TiO₂ [Pmn2₁, No. 31], on the lattice of HfO2 by HSE06+BSE -> binding energy of the lowest Q = 0 exciton 0.387 eV, energy of the lowest optically active exciton 3.168 eV, n_BSE(589 nm) 2.907; vs expt.: unstrained TiO2 (phase not stated): refractive index 2.7; unstrained TiO2 (rutile, P42/mnm): exciton binding energy 6 meV, or 0.006 eV